Task: estimate the r²SCAN result for CsKNa<sub>2</sub>Li<sub>12</sub>Si<sub>4</sub>O<sub>16</sub> in I4/m.
Answer: single-crystal elastic constant C11 117 GPa, single-crystal elastic constant C12 40.8 GPa, single-crystal elastic constant C13 50.5 GPa, single-crystal elastic constant C33 142 GPa, single-crystal elastic constant C44 46.2 GPa and single-crystal elastic constant C66 48.1 GPa